compound & symmetry & system & functional & remark & surface energy [J/m2] \\
\hline
La2SiP & Cmcm & (010)-oriented surface & DFT-r2SCAN & - & 0.72 \\
Ga5Zn3Ba4 & P-6m2 & (11-28)-oriented surface & DFT-r2SCAN & - & 0.69 \\
V3B2 & P4/mbm & (221) surface & DFT-r2SCAN & - & 3.87 \\
InNa3S3 & C2/c & (100)-oriented surface & DFT-r2SCAN & - & 0.34 \\
Al2MgTe4 & I-4 & (101)-oriented surface & r2SCAN+rVV10 & - & 0.58 \\
CaAuIn2 & Cmcm & (041) surface & DFT-r2SCAN & - & 0.79 \\
AgCuZnGeTe4 & I-4 & (110) surface & r2SCAN+rVV10 & - & 0.49 \\
Mg2AsN3 & Cmc21 & (010) surface & DFT-r2SCAN & - & 1.51 \\
Ba3Cu4As4 & Immm & (310) surface & DFT-r2SCAN & - & 0.45 \\
Cu2CaO2 & P41212 & (210)-oriented surface & DFT-r2SCAN & may be polar & 1.04 \\
scheelite ThGeO4 & - & (110)-oriented surface & DFT-r2SCAN & - & 1.25 \\
Ga8CuSc2 & P4/mmm & (113)-oriented surface & DFT-r2SCAN & - & 0.80 \\